Simulation summary

vdW-DF-C09 predicts that oxygen (space group P3₂21, #154) (remark: doubtful) has an average electron effective mass of 2.65 m_e.